{"formula": "Cr2GaN MAX phase", "xc": "r2SCAN meta-GGA", "compression modulus [GPa]": 152}
{"formula": "B4 Mn4 Si1", "sg": "Immm", "xc": "r2SCAN meta-GGA", "compression modulus [GPa]": 219}
{"formula": "Ag1 Al6 B60 La11", "sg": "P4/mmm", "xc": "r2SCAN meta-GGA", "compression modulus [GPa]": 156}
{"formula": "Cl2 Nb1 S2", "sg": "C2/m", "xc": "r2SCAN+D4", "compression modulus [GPa]": 27}
{"formula": "N4 O1 Y5", "sg": "I4/m", "xc": "r2SCAN meta-GGA", "compression modulus [GPa]": 169}
{"formula": "In1 Li3 O3", "sg": "R-3c", "xc": "r2SCAN+rVV10", "compression modulus [GPa]": 118}
{"formula": "B4 Br1 Sc3", "sg": "P-6m2", "xc": "r2SCAN meta-GGA", "compression modulus [GPa]": 134}
{"formula": "Ti3TaNi12", "sg": "P-6m2", "xc": "r2SCAN meta-GGA", "compression modulus [GPa]": 221}
{"formula": "L12 Co3Pt", "xc": "r2SCAN meta-GGA", "compression modulus [GPa]": 207}
{"formula": "Ba3 Ir2 O9", "sg": "R-3c", "xc": "r2SCAN+rVV10", "compression modulus [GPa]": 87}
{"formula": "Al1 Co4 Fe6 Mn1", "sg": "P4/nmm", "xc": "r2SCAN meta-GGA", "compression modulus [GPa]": 186}
{"formula": "La4 Pb6 S22 Sr2 V5", "sg": "P-1", "xc": "r2SCAN+rVV10", "compression modulus [GPa]": 64}
{"formula": "NbCrSi", "sg": "P-62m", "xc": "r2SCAN meta-GGA", "compression modulus [GPa]": 173}
{"formula": "Al3SbO7", "sg": "P-1", "xc": "r2SCAN meta-GGA", "compression modulus [GPa]": 214}
{"formula": "Hf3 K1 N4", "sg": "P63/mmc", "xc": "r2SCAN+rVV10", "compression modulus [GPa]": 166}
{"formula": "Na8HfO6", "sg": "R-3", "xc": "r2SCAN meta-GGA", "compression modulus [GPa]": 77}